underdense amorphous InGaZnO4 of density 5.24 g/cm³, O atom (bonded to 2 In, 1 Ga and 1 Zn; 3.77 Å from the defect) at interstitial H (charge -1; as H on metal; nearest metals Zn at 1.8 Å, In at 1.9 Å, Zn at 2.7 Å, Ga at 2.7 Å and In at 2.8 Å); r2SCAN (remark: not checked against measurements; a learned potential made the glass; usually not the lowest form at this charge; includes a lasting rearrangement of the glass; without the cell's charged background, about 0.2 eV higher per unit of positive charge; with the core hole its sign may differ); O 1s binding energy shift without final-state effects, relative to the O average in the defect-free film 0.26 eV; initial-state contribution to the O 1s binding energy shift, referenced to the same atom with no defect present -0.24 eV
a-InZnO (In:Zn = 1:3), O atom (of a hydroxyl; neighbours Zn at 1.99 Å (which has 4 O), Zn at 2.01 Å (4 O), Zn at 2.02 Å (4 O); H at 0.995 Å; 1.0 Å from the defect) at interstitial H (charge +1; as a hydroxyl; nearest metals Zn at 2.5 Å, Zn at 2.5 Å, Zn at 2.5 Å, Zn at 2.6 Å and Zn at 2.7 Å); r2SCAN (remark: not checked against measurements; a learned potential made the glass; without the cell's charged background, about 0.2 eV higher per unit of positive charge; with the core hole its sign may differ); O 1s binding energy shift without final-state effects, relative to the O average in the defect-free film 0.98 eV; initial-state contribution to the O 1s binding energy shift, referenced to the same atom with no defect present 0.79 eV
amorphous Ga-Zn oxide (Ga:Zn = 1:1), O atom (bonded to 1 Ga and 2 Zn; 3.09 Å from the defect) at interstitial H (charge -1; as H on metal; nearest metals Ga at 1.6 Å, Ga at 2.2 Å, Ga at 3.0 Å, Zn at 3.1 Å and Zn at 3.3 Å); r2SCAN (remark: not checked against measurements; a learned potential made the glass; usually not the lowest form at this charge; without the cell's charged background, about 0.2 eV higher per unit of positive charge; with the core hole its sign may differ); O 1s binding energy shift without final-state effects, relative to the O average in the defect-free film -0.58 eV; initial-state contribution to the O 1s binding energy shift, referenced to the same atom with no defect present 0.20 eV
a-InZnO (In:Zn = 1:1), O atom (bonded to 1 In and 3 Zn; 3.65 Å from the defect) at interstitial H (charge +1; as a hydroxyl; nearest metals Zn at 2.3 Å, Zn at 2.5 Å, In at 2.7 Å, Zn at 2.7 Å and In at 2.9 Å); r2SCAN (remark: not checked against measurements; a learned potential made the glass; includes a lasting rearrangement of the glass; without the cell's charged background, about 0.2 eV higher per unit of positive charge; with the core hole its sign may differ); O 1s binding energy shift without final-state effects, relative to the O average in the defect-free film 0.13 eV; initial-state contribution to the O 1s binding energy shift, referenced to the same atom with no defect present 0.05 eV
a-InGaO (In:Ga = 3:1), O atom (bonded to 3 In; 3.61 Å from the defect) at an O vacancy holding one H (charge +1; as H on metal; the missing O was bonded to 3 In and 1 Ga; nearest metals In at 2.1 Å, In at 2.4 Å, In at 2.5 Å, Ga at 3.2 Å and Ga at 3.4 Å); r2SCAN (remark: not checked against measurements; a learned potential made the glass; includes a lasting rearrangement of the glass; without the cell's charged background, about 0.2 eV higher per unit of positive charge; with the core hole its sign may differ); O 1s binding energy shift without final-state effects, relative to the O average in the defect-free film -0.08 eV; initial-state contribution to the O 1s binding energy shift, referenced to the same atom with no defect present -0.15 eV
a-InGaZnO (In:Ga:Zn = 4:2:3), O atom (bonded to 2 In and 1 Ga; 2.80 Å from the defect) at interstitial H (charge +1; as a hydroxyl; nearest metals Zn at 2.4 Å, Zn at 2.5 Å, Zn at 2.6 Å, In at 2.8 Å and In at 3.6 Å); r2SCAN (remark: not checked against measurements; a learned potential made the glass; includes a lasting rearrangement of the glass; without the cell's charged background, about 0.2 eV higher per unit of positive charge; with the core hole its sign may differ); O 1s binding energy shift without final-state effects, relative to the O average in the defect-free film -0.10 eV; initial-state contribution to the O 1s binding energy shift, referenced to the same atom with no defect present -0.61 eV
a-InGaZnO (In:Ga:Zn = 1:3:6), O atom (bonded to 1 In, 1 Ga and 2 Zn; 3.41 Å from the defect) at interstitial H (charge -1; as a hydroxyl; nearest metals Zn at 2.4 Å, Zn at 2.4 Å, Zn at 2.6 Å, Ga at 2.7 Å and Ga at 2.8 Å); r2SCAN (remark: not checked against measurements; a learned potential made the glass; metals trap two of the electrons, and in HSE06 such forms are almost never as stable as charge +1; includes a lasting rearrangement of the glass; without the cell's charged background, about 0.2 eV higher per unit of positive charge; with the core hole its sign may differ); O 1s binding energy shift without final-state effects, relative to the O average in the defect-free film 0.01 eV; initial-state contribution to the O 1s binding energy shift, referenced to the same atom with no defect present -0.20 eV